Calculated properties

RPBE gives boundary diffusion of Sb in hcp Ru along the (10-12)[1-210] symmetric tilt boundary (remark: the same calculation in r2SCAN missed its lab check) a Q ∥ [1-210] (incl. any defect formation) of 3.21 eV, a Q ∥ [10-1-1] (incl. any defect formation) of 3.66 eV, an activation energy in the easiest direction minus the bulk value of -1.18 eV and a ΔQ + E_seg for the direction of lowest activation energy, with ΔQ = Qgb − Q_bulk of -1.56 eV.
DFT (r2SCAN) gives intragranular diffusion of Mo in bulk Rh (remark: this method missed its lab check) a diffusion activation energy Q, including any defect formation of 3.93 eV.
DFT (PBEsol) gives diffusive transport of zinc along the Σ5[001](310) symmetric tilt GB in molybdenum (bcc) (remark: the same calculation in r2SCAN missed its lab check) a Q ∥ [001] (incl. any defect formation) of 2.27 eV, a Q ∥ [1-30] (incl. any defect formation) of 2.27 eV, an activation energy in the easiest direction minus the bulk value of -1.90 eV and a ΔQ + E_seg for the direction of lowest activation energy, with ΔQ = Qgb − Q_bulk of -2.21 eV.
DFT (r2SCAN) gives S diffusion along the coincidence interface of Ru(0001) with N-terminated TiN(111) (matched at 16:13 surface cells, rotated by 13.9°, TiN strained by 0.3% and 0.3%) (remark: this method missed its lab check; an idealized interface) a Q ∥ [2-1-10] (incl. any defect formation) of 2.42 eV, a Q ∥ [01-10] (incl. any defect formation) of 2.42 eV, an activation energy in the easiest direction minus the bulk value of -0.57 eV and a ΔQ + E_seg for the direction of lowest activation energy, with ΔQ = Qgb − Q_bulk of -2.45 eV.
DFT (PBEsol) predicts that Ti migration along the Σ5 (210)[001] symmetric tilt grain boundary in fcc Ir (remark: the same calculation in r2SCAN missed its lab check) has a Q ∥ [001] (incl. any defect formation) of 3.11 eV, a Q ∥ [1-20] (incl. any defect formation) of 3.30 eV, an activation energy in the easiest direction minus the bulk value of -1.68 eV and a ΔQ + E_seg for the direction of lowest activation energy, with ΔQ = Qgb − Q_bulk of -1.80 eV.
RPBE gives Si diffusion along the Σ13 (510)[001] symmetric tilt grain boundary in fcc Al (remark: the same calculation in r2SCAN missed its lab check; may depend on the cell's width) a Q ∥ [001] (incl. any defect formation) of 0.31 eV, an activation energy in the easiest direction minus the bulk value of -0.81 eV and a ΔQ + E_seg for the direction of lowest activation energy, with ΔQ = Qgb − Q_bulk of -1.14 eV.
RPBE gives C diffusion along the Σ13 (431)[-111] symmetric tilt grain boundary in fcc Cu (remark: the same calculation in r2SCAN missed its lab check) a Q ∥ [-111] (incl. any defect formation) of 0.70 eV, a Q ∥ [2-57] (incl. any defect formation) of 0.99 eV, an activation energy in the easiest direction minus the bulk value of -0.35 eV and a ΔQ + E_seg for the direction of lowest activation energy, with ΔQ = Qgb − Q_bulk of -0.96 eV.
DFT (r2SCAN) gives Ge diffusion along the coincidence interface of Cu(111) with N-terminated TiN(111) (matched at 4:3 surface cells, rotated by 30°, TiN strained by -2.4% and -2.4%) (remark: this method missed its lab check; an idealized interface) a Q ∥ [-101] (incl. any defect formation) of 1.18 eV, a Q ∥ [1-21] (incl. any defect formation) of 1.18 eV, an activation energy in the easiest direction minus the bulk value of -0.57 eV and a ΔQ + E_seg for the direction of lowest activation energy, with ΔQ = Qgb − Q_bulk of -0.51 eV.
DFT (PBEsol) gives Nb self-diffusion along the Σ5 (310)[001] symmetric tilt grain boundary in bcc Nb (remark: the same calculation in r2SCAN missed its lab check) a Q ∥ [001] (incl. any defect formation) of 0.39 eV.
DFT (r2SCAN) predicts that Si diffusion along the Σ19 (116)[1-10] symmetric tilt grain boundary in bcc W (remark: this method missed its lab check) has a Q ∥ [1-10] (incl. any defect formation) of 1.63 eV and a Q ∥ [33-1] (incl. any defect formation) of 4.67 eV.
RPBE gives S diffusion along the coincidence interface of Ir(111) with N-terminated wurtzite AlN(000-1) (matched at 4:3 surface cells, rotated by 30°, AlN strained by 1% and 1%) (remark: the same calculation in r2SCAN missed its lab check; an idealized interface) a Q ∥ [-101] (incl. any defect formation) of 1.35 eV, a Q ∥ [1-21] (incl. any defect formation) of 1.35 eV, an activation energy in the easiest direction minus the bulk value of -1.27 eV and a ΔQ + E_seg for the direction of lowest activation energy, with ΔQ = Qgb − Q_bulk of -3.43 eV.
DFT (r2SCAN) gives carbon diffusion along the CSL heterointerface of Rh(111) and N-terminated TaN(0001) in the WC structure (16:13 supercell match, relative rotation 13.9°, with the strain (1.5% and 1.5%) applied to TaN) (remark: this method missed its lab check; an idealized interface) a Q ∥ [-101] (incl. any defect formation) of 1.36 eV, a Q ∥ [1-21] (incl. any defect formation) of 1.36 eV, an activation energy in the easiest direction minus the bulk value of -0.25 eV and a ΔQ + E_seg for the direction of lowest activation energy, with ΔQ = Qgb − Q_bulk of -0.53 eV.
DFT (PBEsol) gives hydrogen diffusion along the CSL heterointerface of Mo(110) and Ta-terminated TaN(0001) in the WC structure (15:14 supercell match, relative rotation 0.4°, with the strain (1.4% and -0.7%) applied to TaN) (remark: the same calculation in r2SCAN missed its lab check; an idealized interface) a Q ∥ [-111] (incl. any defect formation) of 0.76 eV, a Q ∥ [1-12] (incl. any defect formation) of 0.76 eV, an activation energy in the easiest direction minus the bulk value of 0.59 eV and a ΔQ + E_seg for the direction of lowest activation energy, with ΔQ = Qgb − Q_bulk of -0.26 eV.